Simulation summary

compound & space group & method & result \\
\hline
Li3CrH6 & R-3c & r2SCAN meta-GGA & NN Cr–H separation 1.71 Å; NN Li–H separation 1.89 Å \\
Hf2UBa3O9 & P-3m1 & HSE06 hybrid DFT & calculated lowest direct bandgap 2.15 eV \\